Simulation summary

Compound	Symmetry	Case	Theory	Remark	Result
β-Si3N4(0001) with 6.0 NH2 and 6.0 NH per nm²	-	etch step (*N)2TiF2 + HF(g) → (*N)TiF3 + *NH (HF breaking the Ti-N back bond; once the site has reacted with 1 HF; Ti in place of the reacting Si atom; the site also has a dative bond to *NH2), 1.50 nm² cell	r2SCAN+rVV10	not checked against measurements; other bonds change too	reaction energy (from the separated reactants to the product, at the best site found) -1.65 eV
SiO2(101) (α-cristobalite, single SiOH: 4.9 nm⁻²)	-	Al atom (bonded to O and 2 C, and to O of the surface) of intact adsorbed AlMe2(OiPr), coverage 0.61 per nm²	HSE06 ΔSCF on r2SCAN+rVV10 geometries	its lab check passed, but had no case like this; its calibration, in a metal, may not carry over	core-level Al 2p3/2 binding energy (from the vacuum level of the adsorbate-free surface, calibrated to one measured line) 78.84 eV
amorphous multicomponent oxide with In, Ga and Zn cations in a mole ratio of 2:1:1	-	In atom (bonded to 6 O; to 5 O without the defect; 2.83 Å from the defect) at interstitial H (charge -1; as a hydroxyl; nearest metals Zn at 2.5 Å, Ga at 2.8 Å, In at 2.8 Å, In at 3.0 Å and In at 3.0 Å)	DFT (r2SCAN)	not checked against measurements; a learned potential made the glass; it may ionize in a larger cell; metals trap two of the electrons, and in HSE06 such forms are almost never as stable as charge +1; without the cell's charged background, about 0.2 eV higher per unit of positive charge; with the core hole its sign may differ	initial-state In 1s binding-energy shift (relative to its element's mean in the defect-free film) 0.05 eV; initial-state In 1s binding-energy shift (relative to the same atom without the defect) -0.29 eV
Ti at the Σ5 symmetric tilt GB in bcc Mo with boundary plane (310) and tilt axis [001]	-	substituting for Mo, 1.27 solute atoms per nm²	PBEsol + Landauer transport	the same calculation in r2SCAN missed its lab check on pure metals' clean boundaries; the solute hardly binds there; the solute's site lies off the boundary plane; may not be converged	specific resistance added to the clean boundary's 0.045 fΩ m²; specific resistance 0.683 fΩ m²; mean electron reflection probability 46.4 %; Landauer conductance per area 0.6790 ×10¹⁵ S/m²
substitutional fluorine impurity (F_O) in amorphous In-Ga-Zn-O of composition In:Ga:Zn = 5:1:6	-	at an O site originally bonded to Zn at 1.99 Å, In at 2.05 Å, Zn at 2.12 Å, In at 2.31 Å, Fermi level at the conduction band minimum, against ½F2 and ½O2	HISS	a learned potential made the glass; not checked against measurements; one site in one model	formation energy (charge +1) -1.09 eV
free-standing ZrO2 slab (parent phase: monoclinic P21/c, orientation: (100), cation layers: 6)	-	with 2 H2O taken up on each face per 28 Å² cell	r2SCAN+rVV10	not checked against measurements	effective coordination number in cation layer 1 (counted from the surface, mean of both faces) 6.6; effective coordination number in cation layer 2 (counted from the surface, mean of both faces) 6.7; effective coordination number in cation layer 3 (counted from the surface, mean of both faces) 6.7
diamond cubic silicon	-	complex of Li in an interstitial position and a lattice vacancy, net spin 3 μB at charge 0 and 2 μB at charge -1	DD-r2SCAN + one-dimensional multiphonon theory with HSE06 coupling	the spin is unsure; the carrier changes its orbital on the way; from an extrapolated curve; other routes probably dominate; such values missed their lab check badly, and real capture can be far faster	direct multiphonon capture cross-section at 300 K (hole capture at charge -1) 5.8e-23 cm²
otherwise clean Si(001)-2×1, with one P atom as the first atom's partner in its dimer	-	reaction H* + H* → H2(g) (recombinative desorption) at neighbouring atoms of two dimers in one row (Si-H and Si-H), 2.36 nm² cell	HSE06-D3(BJ)//r2SCAN+rVV10	not checked against measurements; a bare dimer is flat rather than buckled in some state; its electronic state is in doubt	reaction energy (to the separated products) 2.09 eV; reaction energy (to the adsorbed products, before desorption) 2.09 eV; desorption energy of the gaseous product 0.01 eV
amorphous TiO2 with 4.1×10¹⁴ OH/cm²	-	reaction O-[C4H12NSi]* + HfCl4 → O-HfCl3* + [C4H12NSi]Cl* at a full inhibitor layer of bis(dimethylamino)dimethylsilane (bound by SiMe2(NMe2)2 + H* → SiC4H12N* + C2H7N; 2.0 per nm²), less one molecule per cell,, 1.46 nm² cell	r2SCAN+rVV10	not checked against measurements; a higher saddle may lie on the way; one patch of a glass that a learned potential made	transition-state energy (relative to the separated reactants) -0.27 eV; activation barrier (from the adsorbed state) 1.44 eV
indium- and niobium-codoped Hf0.5Zr0.5O2, space group Pbcn (No. 60), cation-site fractions 12.5% In and 12.5% Nb	-	stress-free, one quasi-random Hf12Zr12In4Nb4O64 cell	r2SCAN+rVV10	-	mean Bader charge of In 2.03 e; mean Bader charge of Hf 2.73 e; mean Bader charge of Zr 2.70 e; mean Bader charge of Nb 2.90 e; mean Bader charge of O -1.33 e
amorphous Al2O3 with 7.2×10¹⁴ OH/cm²	-	reaction C10H23OSi* + H* → C10H24OSi at a full inhibitor layer of (dimethylamino)dimethyl(octyl)silane (bound by SiMe2(nOct)(NMe2) + H* → SiC10H23* + C2H7N; 2.7 per nm²), 1.11 nm² cell	rev-vdW-DF2//r2SCAN+rVV10	r2SCAN+rVV10 missed its lab check on layers' densities and losses; one patch of a glass that a learned potential made; the slab has a lower form	reaction energy (to the adsorbed products) 0.19 eV; reaction energy (to the separated products) 1.68 eV; desorption energy of the gaseous product 1.50 eV
the gas-phase reaction SbH2(NMe2) → SbH2 + NMe2	-	-	a collision-limit estimate on r2SCAN-D4//PBE0-D3(BJ)	not checked against measurements	log10 of an upper bound on the high-pressure rate constant in s⁻¹ (200 °C) -1.2; log10 of an upper bound on the high-pressure rate constant in s⁻¹ (300 °C) 2.2; log10 of an upper bound on the high-pressure rate constant in s⁻¹ (400 °C) 4.5
amorphous Ga2O3	-	Ga atom (neighbours O at 1.82, 1.83, 1.85 and 1.85 Å; nearest metal Ga at 2.96 Å; 2.15 Å from the defect) at an O vacancy holding one H (charge 0; as H on metal; the missing O was bonded to 3 Ga; nearest metals Ga at 2.2 Å, Ga at 2.4 Å, Ga at 2.6 Å, Ga at 3.1 Å and Ga at 3.3 Å)	HSE06 on r2SCAN geometries	a learned potential made the glass; this form is never the stable one in HSE06	net s spin on the atom (in its PAW sphere) -0.001 electrons; net p spin on the atom (in its PAW sphere) -0.001 electrons; net d spin on the atom (in its PAW sphere) 0.000 electrons
clean (110) facet of W	-	reaction C6H18NSi2* + H2O → SiMe3(NHSiMe3) + OH* at a full inhibitor layer of hexamethyldisilazane (bound by SiMe3(NHSiMe3) → Si2C6H18N* + ½ H2; 2.0 per nm²), 1.48 nm² cell, gas at 10 Pa	transition-state theory on r2SCAN+rVV10	this method missed its lab check on layers' densities and losses; some of the layer's molecules broke further as it was packed	Arrhenius activation energy of desorption of the gaseous product (250 °C) 0.86 eV; log10 of the prefactor of desorption of the gaseous product in s⁻¹ (250 °C) 18.7; log10 of the rate constant of desorption of the gaseous product in s⁻¹ (250 °C) 10.5
Cl in place of one Ru atom 4.3 Å below the Al-terminated RuAl(100) surface	-	-	rev-vdW-DF2	this method missed its lab check on pure metals	substitution energy (Cl taken from gaseous HCl minus ½ H2, Ru returned to solid Ru) 3.20 eV
wurtzite AlN co-doped with Zn on 2.08% of cation sites and O on 2.08% of anion sites	-	stress-free, one quasi-random Al47ZnN47O cell, single domain	DFT (r2SCAN)	the same calculation in r2SCAN+rVV10 missed its lab check	piezoelectric constant d33 4.9 pm/V; piezoelectric constant d31 -2.0 pm/V; piezoelectric constant d15 -2.5 pm/V; piezoelectric constant d33,f of a clamped film (along c) 3.82 pm/V
one Sb atom on free-standing graphene with a single C vacancy whose 3 rim atoms are replaced by N	-	where it lands	r2SCAN+rVV10	-	Bader charge of Sb 1.15 e; Hirshfeld moment of Sb 0.80 μB; net spin moment 2 μB; shortest Sb-N distance 2.15 Å
MoO(HCl)(NH)Cl2_ads → MoO(NH)Cl2_ads + HCl_ads on Mo2N(001) (β phase, Mo/N surface termination)	-	-	harmonic transition-state theory on rev-vdW-DF2	this method missed its lab check on barriers; only an estimate, as no saddle converged	log10 of the forward rate constant in s⁻¹ (200 °C) 10.5; log10 of the forward rate constant in s⁻¹ (300 °C) 10.9; log10 of the forward rate constant in s⁻¹ (400 °C) 11.2
InGaZnO4 (IGZO)	P2/m, No. 10	Se replacing O, with its cations ordered, on the O site with 1 Ga + 3 In neighbours at a mean 2.15 Å, net spin 1 μB at charge +3 and 0 μB at charge +2, in a metastable form at charge +2	r2SCAN + one-dimensional multiphonon theory with HSE06 coupling	it has rearranged away from the named sites; one charge is never the lowest (negative U); an unsure charge correction; one vibration describes it poorly; one charge would lose its carrier to a band; from an extrapolated curve; other routes probably dominate; such values missed their lab check badly, and real capture can be far faster	direct multiphonon capture cross-section at 300 K (electron capture at charge +3) 4.3e-15 cm²
Co + Hg system (two neutral atoms in free space)	-	lowest electronic state found, spin-unrestricted	scalar-relativistic MP2	unlike r2SCAN's	net number of unpaired spins (1.4 Å apart) 3
gaseous Ge(CH2tBu)Cl3	-	name: trichloro(neopentyl)germane	ωB97X-D3(BJ)	-	Ge-C distance (center to ligand) 1.934 Å; Ge-Cl distance (center to ligand) 2.134 Å; smallest C-Ge-Cl angle 108 degrees; largest C-Ge-Cl angle 117 degrees; Cl-Ge-Cl angle 106 degrees
dissociation step *CH2NC → *CH2 + *CN on the (110) facet of CoAl terminated by both Al and Co	-	-	RPBE//rev-vdW-DF2	the program warned about an electronic state; the barrier may be far too high, as the path may not begin at the reactant's lowest pose	activation barrier from the adsorbed reactant 0.87 eV
Mn(CO)3 + Cl⁺ + 2e⁻ channel in the electron ionization of gas-phase MnCl(CO)3	-	-	B2GP-PLYP-D3(BJ)//ωB97X-D3(BJ)	not checked against measurements; spin-contaminated	thermochemical threshold energy at 0 K 17.83 eV
gaseous RhI3⁺	-	doublet, rearranged, cation of: rhodium triiodide	ωB97X-D3(BJ)	a ground state's spin is unsure	zero-point energy 0.059 eV
amorphous HfO2 with 6.7×10¹⁴ OH/cm²	-	reaction O-H* + Ta(NMe2)5 → O-Ta(NMe2)4* + HNMe2 (Ta(NMe2)5 = pentakis(dimethylamido)tantalum), 1.19 nm² cell, gas at 10 Pa	transition-state theory on ωB97M-V//r2SCAN+rVV10	r2SCAN+rVV10 missed its lab check on sticking probabilities; a lower, reacted state exists; an upper limit; no saddle was found; one patch of a glass that a learned potential made	log10 of the reaction probability per collision (250 °C) 0.0
a shorted capacitor of polar (Pca21) Hf0.5Zr0.5O2 (001) between Zr-ended ZrN(111) electrodes	-	8 cation planes thick, ordered alloy, rock-salt ZrN strained to fit the film, abrupt single-domain model, polarization counted from cubic fluorite	PBEsol on r2SCAN+rVV10 geometries	the same calculation in r2SCAN+rVV10 missed its lab check; the electrode is strained by up to 6.7%; a band edge is near the Fermi level in r2SCAN+rVV10, so carriers may spill into the film; includes any change in the interface's bonding	change in the electron barrier on polarization switching (pointing away from the electrode minus toward it) 0.54 eV
atomic Si(ads) on the Si-terminated (001) plane of MnP-type RhSi	-	ideal cut, lowest-energy termination	PBEsol + transition-state theory with r2SCAN vibrations	the same calculation in r2SCAN missed its lab check on pure metals' adatoms; its lowest form is Si vacancy plus 2 × Si adatom; a lower path may exist; a lower form of the defect may exist; this ideal face wouldn't be stable in equilibrium	log10 of the defect's own diffusion coefficient in cm²/s at 300 °C (across [010]) -12.2
Al (aluminum)	Fm-3m, No. 225	Mn_Al–F_Al pair (with F off-center), 108-site supercell, 3.32 Å apart, on lattice sites 2.82 Å apart, sharing 1 host neighbour, F beside 3 Al	DFT (r2SCAN)	-	magnetic moment of Mn 3.37 μB; magnetic moment of F 0.00 μB
clean (0001) facet of Ru	-	reaction C6H13S* + H2 → HexSH + H* at a full inhibitor layer of hexanethiol (bound by HexSH → C6H13S* + ½ H2; 5.7 per nm²), 1.57 nm² cell	RPBE//r2SCAN+rVV10	r2SCAN+rVV10 missed its lab check on layers' densities and losses; a higher saddle may lie on the way; a lower path may exist	transition-state energy (relative to the separated reactants) 1.29 eV; largest barrier from a minimum on the path itself 0.74 eV
W-site Ni in free-standing 2H-WS2 single layer	-	-	r2SCAN+rVV10	such values missed their lab check	transition level above valence band (-1/-2) 2.37 eV; transition level below conduction band (-1/-2) -0.40 eV; transition level relative to the vacuum level (-1/-2) -3.58 eV
dissociation of SO2H2 into HSO2 and H in the gas phase	-	-	CCSD(T)//ωB97X-D3(BJ)	not checked against measurements	bond dissociation energy at 0 K 3.01 eV
Ni(NO) adsorbate on the Ni/Si-terminated NiSi(111) facet	-	-	optB88-vdW//rev-vdW-DF2	the same calculation in rev-vdW-DF2 missed its lab check; some starts fell apart, so it may be short-lived	formation energy (against Ni(s), NH3(g), H2O(g) and H2(g)) 1.56 eV